Computed values

Within transition-state theory on HSE06-D3(BJ)//r2SCAN+rVV10, the reaction PH3(g) → PH2* + H* (dissociative adsorption) at two neighbouring top atoms (bare Si and bare Si) on otherwise H-passivated 4H-SiC(0001) (lateral cell area of 0.98 nm²) (remark: r2SCAN+rVV10 missed its lab check on barriers; a spin crossing wasn't calculated) is found to have a log10 of the rate constant of crossing the barrier in s⁻¹ (from the adsorbed state, 1600 °C) of 12.7.

A surface O atom (bonded to 2 Hf, and to Cl of the adsorbate; 0.2 Å below the adsorbate-free surface's top heavy atom) beside reacted ClF3 (split into ClF2 (on O) and F (on Hf)) on fluorinated m-HfO₂(001) with 7.6 bridging F/nm² (surface coverage 0.95 nm⁻²) was studied in r2SCAN+rVV10 (remark: one of several forms of this termination; the surface is metastable, as it has a lower form; other products may be lower), where its shortest bond length O-Hf equals 2.07 Å, its longest bond length O-Hf equals 2.08 Å and its bond length O-Cl (to the adsorbate) equals 1.85 Å.

Within LAK on r2SCAN geometries, InGaZnO₄ (R3m) with [W_Zn] = 7.7×10²⁰ cm⁻³ (6.25% of all Zn sites) (Ga, Zn in separate layers, ordered array of neutral dopants, undoped-host r2SCAN cell, site point group 3m, SOC off) (remark: the same calculation in HSE06 missed its lab check) is found to have a calculated change in the band gap (undoped host with as many electrons in jellium) of 0.020 eV, a rise of the absorption edge (undoped host with as many electrons in jellium) of 1.433 eV, an optical effective mass (undoped host with as many electrons in jellium) of 0.496 m_e and a unscreened plasma energy (undoped host with as many electrons in jellium) of 2.06 eV.

An O atom (bonded to 1 In and 3 Ga; 3.59 Å from the defect) at an O vacancy (charge +2; the missing O was bonded to 1 In and 2 Ga; nearest metals Ga at 2.5 Å, In at 2.7 Å, In at 3.4 Å, Ga at 3.6 Å and Ga at 3.7 Å) in a-In-Ga-O (cation ratio In:Ga = 1:5) was studied in r2SCAN meta-GGA (remark: such values missed their lab check; a learned potential made the glass; includes a lasting rearrangement of the glass), where its quadrupole coupling C_Q of ¹⁷O equals 3.27 MHz and its field-gradient asymmetry η equals 0.12.

Within r2SCAN+rVV10, the band of the bend of CH bonded to two C and Hf (the highest in wavenumber of 4 such; 2 modes per cell) at the reacting site after the step O-H* + Hf(MeCp)2Me(OMe) → O-Hf(MeCp)2Me* + MeOH on α-cristobalite SiO2(101) with 4.9 single silanols per nm² (1.6 nm² cell) (remark: not checked against measurements; the product may have lower forms) is found to have an infrared intensity (per cell, field normal to the surface) of 3.2 km/mol.

A C atom (in a molecule with no bond to the surface; bonded to 2 H, N and C; one of 2 alike) of intact adsorbed SiMe3(NEt2) on hydroxylated (0001) surface of α-Al₂O₃ with a bridging OH density of 15.3 nm⁻² (surface coverage 0.73 nm⁻²) was studied in HSE06 ΔSCF on r2SCAN+rVV10 geometries (remark: not checked against measurements), where its core-level C 1s binding-energy shift (relative to C bonded to 2 H, N and C in gaseous SiMe3(NEt2)) equals -1.09 eV.

An O atom (bonded to C and Si, and to Mo of the surface; one of 2 alike) of intact adsorbed SiPh(OMe)3 on clean Mo(110) (surface coverage 0.65 nm⁻²) was studied in r2SCAN ΔSCF on r2SCAN+rVV10 geometries (remark: its lab check passed, but had no case like this), where its core-level O 1s binding energy (from the Fermi level, calibrated to one measured line) equals 533.31 eV.

the N-decorated V_S near the interface between amorphous HfO₂ and monolayer MoS₂ (1.5 Å from interface 1 in monolayer MoS₂) was studied in HSE06+D3(BJ) (remark: one site in one model), where its net spin moment (charge state 0) equals 1 μB, its length of the N atom's shortest bond, to Mo (charge state 0) equals 1.992 Å, its intrinsic atomic orbital (IAO) charge of the N atom (charge state 0) equals -0.60 e and its largest Hirshfeld spin of one atom, on N (charge state 0) equals 0.33 μB.